DFT results

Q: What does DFT-r2SCAN give for arsenic incorporated on the nitrogen sublattice in NiCN₂ [Cmcm, no. 63] (1 out of 16)?
A: The total magnetic moment per cell is 0.000 Bohr magnetons and the max. atomic spin moment ms is 1.549 Bohr magnetons.

Q: What does DFT-PBEsol give for platinum incorporated on the ruthenium sublattice in TaRuRh₂ [P4/mmm, no. 123] (1 out of 8)?
A: The electronic DOS in a window of about ±0.4 eV centered on the Fermi energy is 0.723 states/eV per atom.